Formula, Space group, Theory, Stiffness matrix element C44 [GPa], Stiffness matrix element C55 [GPa], Stiffness matrix element C66 [GPa], Stiffness matrix element C15 [GPa], Stiffness matrix element C25 [GPa], Stiffness matrix element C35 [GPa]
monoclinic Sc2Pt2InAl3, "Cm, No. 8", r2SCAN, 93.1, 66.3, 49.3, 1.0, -1.4, 2.7